Computed values

| compound | space group | functional | remark | energy of formation [eV/atom] |
|---|---|---|---|---|
| KRbSrCd2S4 | Cm | r²SCAN+D3(BJ)-ATM | doubtful: it includes the strain energy of another functional's geometry | -1.44 |
| LiO4Rb2Tc | I-4, No. 82 | MACE-MPA-0 (machine-learned potential) | - | -1.72 |
| SnTi2V | P4/mmm, No. 123 | optB86b-vdW | - | -0.24 |
| Pb3Te5Zn2 | R3m, No. 160 | rVV10 | - | -0.35 |
| SiTiZr | Fmmm, No. 69 | HSE06 | - | -0.76 |
| YScAg2Ge2 | P3m1 | BEEF-vdW | - | -0.50 |
| CuO6Y3 | P-1, No. 2 | PBEsol | - | -2.92 |
| In2NiPd | Fm-3m, No. 225 | MACE-MPA-0 (machine-learned potential) | - | -0.28 |
| HfSe6Ti | Pm, No. 6 | r²SCAN+D3(BJ) | - | -1.06 |
| Cu3La2Ni | Pmm2, No. 25 | BEEF-vdW | - | -0.29 |
| KYO2 | P63/mmc | r²SCAN+D3(BJ)-ATM | - | -3.07 |
| AsCuSe | P-3m1, No. 164 | RPA@r²SCAN | - | -0.10 |